DFT results

4H-carborundum, W substituting for Si, 4H polytype, quasi-cubic (k) Si site, neutral, 2 unpaired electrons, 1e20 defects/cm³, averaged over directions | HSE06 (partly with r2SCAN force constants) + T-matrix and Boltzmann transport (remark: the same calculation in r2SCAN missed its lab check; leaves out scattering by the defect's spin or reorientation; from a small supercell, whose images affect the defect strongly) | lattice thermal conductivity at 300 K (with only the defect's mass change) 147 W/(m K) | lattice thermal conductivity at 300 K (with only the defect's force-constant change) 265 W/(m K)